FeBi2F8 (C2/m) by HSE => mean atomic volume 14.9 Å³ per atom